{"formula": "the aqueous cleavage of the Si-F bond of Si(OSiH3)3-F (a cluster model of fluorinated SiO2) by water (helped by H3PO4)", "case": "3 further explicit waters, etchant at 1 mol/L, associative path", "xc": "ωB97M-V/SMD//B3LYP-D4", "remark": "this method missed its lab check; a structure keeps a stray imaginary mode", "Eel(INT2, adduct) − Eel(separated reactants) [kJ/mol]": -12.5}